Simulation summary

According to DFT-r2SCAN, LiMg4RhF12 in P21 has a formation energy of -3.27 eV per atom.
According to DFT-HSE06, Li2CuAlP2 in P-4m2 has a formation energy of -0.65 eV per atom.
According to optB86b-vdW, 1T-platinum disulphide has a formation energy of -0.41 eV per atom. Experimentally, PtS2 (P-3m1) has a formation enthalpy of -26 kcal/mol (298 K).
At the DFT-r2SCAN level, MgRu16Zn2Si in C2/m shows a formation energy of -0.01 eV per atom.
At the DFT-r2SCAN level, Lu4Zr2Nb4GeC8 in P2/m shows a formation energy of -0.70 eV per atom.
At the r2SCAN+rVV10 level, HfMo2O8 (hafnium molybdate) in P-31c shows a formation energy of -2.56 eV per atom.
At the r2SCAN+U level, GeMoO5 in C2/c shows a formation energy of -1.78 eV per atom.
According to DFT-r2SCAN, Ag2ZnBr2Cl2 in F-43m has a formation energy of -0.81 eV per atom.
According to HSE06+D3, CsSb (cesium monoantimonide) in Cmcm has a formation energy of -0.51 eV per atom.
According to DFT-HSE06, Cu2ZnSiTe4 in Pna21 has a formation energy of -0.32 eV per atom.
According to SCAN, Zr6Pb2C3Bi4 in C2/m has a formation energy of -0.61 eV per atom.
According to r2SCAN+rVV10, Tb4As2Se3 in Cm has a formation energy of -2.00 eV per atom.
At the r2SCAN+rVV10 level, CsBa4LaSi6 in Pmmn shows a formation energy of -0.49 eV per atom.
At the r2SCAN+rVV10 level, MgCdZn3Se5 in R3m shows a formation energy of -0.91 eV per atom.
At the r2SCAN+rVV10 level, BiAl3Te6 in C2/m shows a formation energy of -0.41 eV per atom.
According to DFT-r2SCAN, HfPt2Zn in Pmmn has a formation energy of -0.99 eV per atom.
According to DFT-r2SCAN, Ag7Ga8MoTe4S12 in P1 has a formation energy of -0.46 eV per atom.
At the DFT-r2SCAN level, In2SnO5 in Pnma shows a formation energy of -1.78 eV per atom.
At the DFT-r2SCAN level, Cs4PbMg3I12 in R-3m shows a formation energy of -1.39 eV per atom.
At the DFT-r2SCAN level, Ta2Bi2N in P-3m1 shows a formation energy of -0.31 eV per atom.
According to r2SCANh, Ba3MoO6 in P4/m (no spin) has a formation energy of -2.77 eV per atom.
According to DFT-r2SCAN, Rh2TlAs2 in Amm2 has a formation energy of -0.40 eV per atom.
At the DFT-r2SCAN level, K2Mg3Mo6O16 in P-3m1 shows a formation energy of -2.31 eV per atom.
According to DFT-r2SCAN, Ta17Zn5 in P2/m has a formation energy of 0.02 eV per atom.
At the DFT-PBEsol level, SrScHf2N4 in R-3m shows a formation energy of -1.78 eV per atom.
According to DFT-r2SCAN, Ni3Te in I4/mmm has a formation energy of -0.05 eV per atom.
According to r2SCAN+rVV10, Cu2Cd3Zn4GeS10 in Pmm2 has a formation energy of -0.72 eV per atom.
At the DFT-r2SCAN level, Y2In4O9 in P63cm shows a formation energy of -2.48 eV per atom.
At the DFT-r2SCAN level, Os2ZnGa2 in I4/mmm shows a formation energy of 0.09 eV per atom.
According to r2SCAN+rVV10, PbCd2S3 in Pmn21 has a formation energy of -0.69 eV per atom.
At the r2SCANh level, In6Ga7SbP14 in R3 shows a formation energy of -0.34 eV per atom.
According to r2SCAN+rVV10, GdIn15Te8Se16 in Cm has a formation energy of -0.63 eV per atom.